First-principles data

## orthorhombic Zr4RhPd (space group Cmmm)
r2SCAN meta-GGA results
Im ε_inter at ħω = 0.5 eV: 51
Im ε_inter at ħω = 0.75 eV: 44
Im ε_inter at ħω = 1 eV: 38
Im ε_inter at ħω = 1.25 eV: 34
Im ε_inter at ħω = 1.5 eV: 34
Im ε_inter at ħω = 2 eV: 27

## thiospinel CuZr2S4
HSE06 hybrid DFT results
calculated energy gap: 0.00 eV